Calculated properties

Crystal  Symmetry  Case  Functional  Remark  Specific surface energy [J m-2]
Fe2Co5Si (010) surface  Pbam  -  r²SCAN  -  2.32
Hf5TaGe4  P4/m  (100) surface  r²SCAN  -  1.97
Tl2Cu2GeTe4 (112) surface  Ibam  -  r²SCAN  perhaps lowered by a distortion  0.18
Ba2Sc2O5 (110) surface  Ima2  -  r²SCAN+rVV10  -  1.20
Fe12Rh (3-1-21) surface  R-3  -  r²SCAN  -  2.53
Fe3Ni4 (105) surface  I4/mmm  -  r²SCAN  -  2.32
Li2MgSnS4  Pmn21  (230) surface  r²SCAN  -  0.37
Sr2Pd2In (110) surface  C2/c  -  r²SCAN  -  0.74
SrLa4Si3O13 (0001) surface  P6_3  -  r²SCAN  -  0.95
Cu2ZnSnSe2S2 (001) surface  Fmm2  -  r²SCAN+rVV10  -  0.52
MgZrN2 (100) surface  I4_1/amd  -  r²SCAN  -  1.31
Pb2WO5 (110) surface  C2/m  -  r²SCAN+rVV10  -  0.44
TaNi6Ga (112) surface  P4/mmm  non-spin-polarized  r²SCAN  -  2.29
Cd6SiTe8  F-43m  (331) surface  r²SCAN+rVV10  -  0.28
Sr3WN4 (010) surface  Pmn2_1  -  r²SCAN  -  0.75
Zr5Hg3 (321) surface  I4/mcm  -  r²SCAN  -  1.55
Ti3Re2Ni  P4/mmm  (001) surface, no spin  r²SCAN  -  2.26
Sr12Ga14O33 (110) surface  I-4  -  r²SCAN  may be polar  0.99
RbCuTe3 (001) surface  P2_1/c  -  r²SCAN+rVV10  -  0.19
YHf2B6 (10-12) surface  P6/mmm  -  r²SCAN  -  2.98
ZrAuGa2 (111) surface  P4/mmm  -  r²SCAN  -  1.36
Ta2GaC MAX phase (20-21) surface  -  -  r²SCAN  -  2.23
Cs3(SeH)Se  P21/c  (130) surface  r²SCAN+rVV10  -  0.22
ScGe (001) surface  Pnma  -  r²SCAN  -  1.19
Ag2Ga2SeS3  C2  (210) surface  r²SCAN+rVV10  -  0.61
Ag3SiTe4 (101) surface  I-42m  -  r²SCAN+rVV10  perhaps lowered by a distortion  0.38
wurtzite GaN  P63mc  (10-10) surface  r²SCAN+rVV10  -  2.09
antiperovskite Ca3TlN (110) surface  -  -  PBEsol  -  0.87
ZrBeB (11-24) surface  P6_3/mmc  -  r²SCAN  -  2.79
ScPtSi2 (113) surface  Pnma  -  r²SCAN  -  1.46
Nb2Pd3Se8  Pbam  (120) surface  r²SCAN+rVV10  -  0.41
Mg4Cd12Te15Se (02-21) surface  R3m  -  r²SCAN  -  0.45